First-principles data

| Formula | Symmetry | Case | Method | Remark | Result |
|---|---|---|---|---|---|
| bare TiN(100) facet | - | reaction Hf(NEtMe)4 → Hf(NEtMe)3* + NEtMe* (dissociative adsorption), 1.16 nm² surface cell | rev-vdW-DF2//r2SCAN+rVV10 | not checked against measurements | energy of the product relative to the separated reactants -1.94 eV; energy change from the separated reactants to the product, at the best site located -2.14 eV |
| peroxide defect (q = +2) formed by hole self-trapping in amorphous In-Ga oxide with In:Ga = 1:2 | - | on atoms up to a few Å from a valence-band-edge O atom initially bound to Ga at 1.80 Å and to In at 2.13 and 2.20 Å | DD-PBE0 | a learned potential made the glass; not checked against measurements, and a related check on crystals missed; a single hole may be bound too weakly; one site in one model | effective U parameter (correlation energy) -0.71 eV |
| zinc-blende indium(III) phosphide | F-43m, No. 216 | substitutional H on the P site (H_P), 1×10²⁰ cm⁻³ defects in the +2 charge state, H displaced from the lattice site on relaxation, without phonon–carrier scattering | r2SCAN + T-matrix and Boltzmann transport | this method missed its lab check on dopants that give free carriers; the defect's scattering is probably a little low | 300 K lattice thermal conductivity with phonon MFPs boundary-limited to 20 nm 3.22 W/mK; 300 K lattice thermal conductivity with phonon MFPs boundary-limited to 100 nm 5.59 W/mK; 300 K lattice thermal conductivity with phonon MFPs boundary-limited to 1000 nm 8.58 W/mK |
| Si–O bond scission in Si(OH)2F-OSiH3, a molecular model of SiO2, via acidic hydrolysis with H3O⁺ in water | - | 6 additional explicit water molecules, 1 M etchant, associative mechanism | PBE0-D3(BJ)/SMD//B3LYP-D4 | this method missed its lab check; in ωB97M-V/SMD it lies below a neighboring minimum, so is no barrier from that side; probably too high, as the hydronium must stay beside the bond | Gibbs energy ΔG of transition state 2 (transfer of hydrogen) relative to the infinitely separated reactants at 25 °C 58.9 kJ/mol; ΔG‡ of TS3 (step with 2 H transfers) with respect to the separated reactants at 25 °C 62.4 kJ/mol |